Simulation summary

| formula | symmetry | case | method | remark | result |
|---|---|---|---|---|---|
| SrSnZnSb₂ | Cmc2₁, #36 | - | PET-OMat-S (machine-learned potential) | - | heat of formation -0.4 eV per atom |
| Sr2Pt6BSb | R-3m | P substituting for B, 1 in 4 | DFT-LDA | - | electronic DOS in a window of about ±0.4 eV centered on the Fermi energy 0.414 states/eV per atom |
| NbTe₃ | - | Zr on the Nb site (Zr_Nb) in a sheet, 1 of 8 replaced | r²SCAN | - | substitutional energy -1.2 eV |
| Zr3AgZn2 | P4/mmm | Hf substituting for Zr (13-fold site), 1 in 12 | WC | doubtful: it includes the strain energy of another functional's geometry | substitutional energy 0.1 eV |
| GaB₄P₅ | Imm2, #44 | neutral interstitial F (Fᵢ), relative to the pure elements, supercell of 30 atoms | DFT-LDA | doubtful: it includes the strain energy of another functional's geometry | energy of formation -0.1 eV |
| K₂VCl₃F(0 1 0) surface | Immm, #71 | 4.9 Å thick film | PBEsol+SOC | not the ground state | maximum spin magnetic moment on a single atom 2.621 Bohr magnetons; largest orbital moment magnitude on any atom 0.042 Bohr magnetons |
| GaAl₂P₂Sb | Cm, #8 | - | HSE12s+SOC | - | effective mass of electrons 0.34 m_e |
| Mg₃Zn₂Sn(1 1 0) surface | P4/mmm, #123 | 7.0 Å thick film | GGA-PBEsol | - | surface formation energy 0.7 J/m² |
| FrVTe₂(1 0 0) surface | C2/c, #15 | 11.3 Å thick film | GGA-PBEsol | - | electronic DOS in a window of about ±0.2 eV centered on the Fermi energy 0.777 states/eV per atom; spin polarisation in the vicinity of the Fermi level 44.20 %; maximum spin magnetic moment on a single atom 2.101 Bohr magnetons |
| K2CuVS4 | Fddd | Cl substituting for S, 1 in 16 | r²SCAN+rVV10 | - | net μ_spin per cell 1 Bohr magnetons; maximum spin magnetic moment on a single atom 0.920 Bohr magnetons |
| YZn₆Ga₂ | P4/mmm, #123 | La on the Y site (La_Y), 1 of 4 replaced | DFT-LDA | doubtful: it includes the strain energy of another functional's geometry | substitutional energy -0.1 eV |
| Ti₄InC₂P | P-6m2, #187 | - | GGA-PBEsol | - | electronic DOS in a window of about ±0.4 eV centered on the Fermi energy 0.499 states/eV per atom |
| V2AgO6 | P-1 | - | GGA-PBEsol | - | heat of formation -1.8 eV per atom |
| TiMn2O6 | P-31m | (10-10) surface, 8.3 Å film | PBEsol+U | not the ground state | maximum spin magnetic moment on a single atom 2.942 Bohr magnetons |
| Fe₃Co₄NiB₄ | Amm2, #38 | Al on the Co site (Al_Co) (next to 4 B, 2 Co and 9 Fe), 1 of 12 replaced | GGA-PBEsol | - | substitutional energy -0.2 eV |
| Ba₃Ru₂NiO₉ | P-3m1, #164 | Ir on the Ru site (Ir_Ru), 1 of 4 replaced | optB88-vdW | not the ground state; doubtful: it includes the strain energy of another functional's geometry | substitutional energy 1.0 eV |